Calculated properties

formula & symmetry & case & functional & result & measured \\
\hline
HgCd11Zn11BeO24 & P1 & - & B3LYP & density 6.23 g/cc & - \\
trigonal Te₂Se & #164 & - & r²SCAN+rVV10 & density 6.53 g/cc; energy above the convex hull of competing phases 83 meV/atom; atomization energy per atom 2.51 eV per atom; D(EF) 0.29 per eV per atom & - \\
orthorhombic CsBaI₃ & #62 & - & r2SCAN meta-GGA & density 3.90 g/cc; energy above the convex hull of competing phases 33 meV/atom; atomization energy per atom 3.25 eV per atom & CsBaI3 (phase not stated): density 4.8 g/cm³ (single crystal, Eu-doped) \\
Ac4AsP3 & Pm-3m & - & r²SCAN+rVV10 & density 7.07 g/cc; energy above the convex hull of competing phases 4 meV/atom; atomization energy per atom 5.38 eV per atom & - \\
hexagonal CsCdAs & #194 & - & r2SCAN meta-GGA & density 5.03 g/cc; energy above the convex hull of competing phases 22 meV/atom; atomization energy per atom 2.07 eV per atom & - \\
tetragonal AgCuBeSiTe₄ & #82 & - & r²SCAN+rVV10 & density 5.71 g/cc; energy above the convex hull of competing phases 13 meV/atom; atomization energy per atom 3.43 eV per atom & - \\
tetragonal ScTaGe & #139 & - & r2SCAN meta-GGA & density 8.74 g/cc; energy above the convex hull of competing phases 23 meV/atom; atomization energy per atom 5.93 eV per atom; D(EF) 0.67 per eV per atom & - \\
monoclinic LiGdAg₈Cd₂Ge₄Te₈Se₈ & #5 & - & r²SCAN+rVV10 & density 5.78 g/cc; energy above the convex hull of competing phases 87 meV/atom; atomization energy per atom 3.20 eV per atom & - \\
triclinic H₃P₅O₉ & #2 & spin-unpolarized & r2SCAN meta-GGA & density 1.81 g/cc; atomization energy per atom 4.54 eV per atom & - \\
rhombohedral La₂Ir₅Ga₂ & #166 & - & r2SCAN meta-GGA & density 14.04 g/cc; energy above the convex hull of competing phases -1 meV/atom; atomization energy per atom 6.23 eV per atom; D(EF) 0.59 per eV per atom & - \\
monoclinic Li₂CaLuMgAlN₄ & #14 & - & r2SCAN meta-GGA & density 4.96 g/cc; energy above the convex hull of competing phases 37 meV/atom; atomization energy per atom 4.63 eV per atom & - \\
cubic Zr₂₆Ni₂₇Sn₂₆Sb & #216 & - & r2SCAN meta-GGA & density 7.73 g/cc; energy above the convex hull of competing phases 35 meV/atom; atomization energy per atom 5.22 eV per atom & - \\
ZnGaPS & R3m & - & r²SCAN+rVV10 & density 4.16 g/cc; energy above the convex hull of competing phases 25 meV/atom; atomization energy per atom 3.55 eV per atom & - \\
monoclinic NaMg₂GaTe₄ & #12 & - & r²SCAN+rVV10 & density 4.05 g/cc; energy above the convex hull of competing phases 72 meV/atom; atomization energy per atom 3.02 eV per atom & - \\
monoclinic ZnBeSi₂N₄ & #7 & - & r²SCAN+rVV10 & density 4.19 g/cc; energy above the convex hull of competing phases 30 meV/atom; atomization energy per atom 5.51 eV per atom & - \\
tetragonal Ni₃Te & #139 & - & r2SCAN meta-GGA & density 7.70 g/cc; energy above the convex hull of competing phases 52 meV/atom; atomization energy per atom 4.11 eV per atom; D(EF) 1.11 per eV per atom & - \\
cubic SrHg₃Ti₄O₁₂ & #204 & - & r2SCAN meta-GGA & density 7.76 g/cc; energy above the convex hull of competing phases 40 meV/atom; atomization energy per atom 5.24 eV per atom & - \\
tetragonal PtTi₇O₁₆ & #111 & - & r2SCAN meta-GGA & density 4.73 g/cc; energy above the convex hull of competing phases 52 meV/atom; atomization energy per atom 6.43 eV per atom & - \\
orthorhombic HfZrNi₂ & #26 & - & r2SCAN meta-GGA & density 9.86 g/cc; energy above the convex hull of competing phases 14 meV/atom; atomization energy per atom 5.80 eV per atom; D(EF) 0.59 per eV per atom & - \\
rhombohedral Ca₂GaSbO₆ & #148 & - & r²SCAN+rVV10 & density 5.35 g/cc; energy above the convex hull of competing phases 22 meV/atom; atomization energy per atom 5.27 eV per atom & - \\
orthorhombic Ba₅Bi₂Te₂ & #63 & - & r²SCAN+rVV10 & density 5.90 g/cc; energy above the convex hull of competing phases 91 meV/atom; atomization energy per atom 3.90 eV per atom & - \\
monoclinic CdP₂O₄F₄ & #13 & - & r²SCAN+rVV10 & density 3.52 g/cc; atomization energy per atom 4.63 eV per atom & - \\
monoclinic TlCu₆Pd₂₅S₁₄ & #6 & - & r2SCAN meta-GGA & density 8.51 g/cc; energy above the convex hull of competing phases 33 meV/atom; atomization energy per atom 3.99 eV per atom; D(EF) 0.33 per eV per atom & - \\
monoclinic CuZr₂O₅ & #14 & - & r²SCAN+U+rVV10 & density 5.95 g/cc & - \\